Simulation summary

SiO2 on Si0.75Ge0.25(110) pseudomorphic to Si, Si dangling bond (backed by three Si, a centre of the Pb family) near the interface, 0.9 Å into the Si0.75Ge0.25 from interface 1, total charge +1, reaction: Si-H + H in a bond of the channel → bare Si + H2 by HSE06 (remark: one path at one site in one model; this method missed its lab check) => initial-state energy relative to an isolated neutral dangling bond, gas-phase H2 and a hole at the valence-band maximum of Si0.75Ge0.25 -0.17 eV, energy of the transition state measured from the separated neutral dangling bond, H2 gas molecule and hole at the top of the Si0.75Ge0.25 valence band 0.76 eV, E_FS relative to isolated DB⁰ + H2(g) + h⁺ at the Si0.75Ge0.25 VBM 0.18 eV